DFT results

CuCo8Zr3 (R-3m, No. 166) / r2SCAN / calculated energy band gap: 0.00 eV
Mg6PdIn3 (P21/m) / r2SCAN+rVV10 / crystal density: 4.76 g/cm³ / formation energy with respect to competing phases: 38 meV atom⁻¹ / cohesive energy per atom: 2.55 eV per atom / D(EF): 0.35 per eV per atom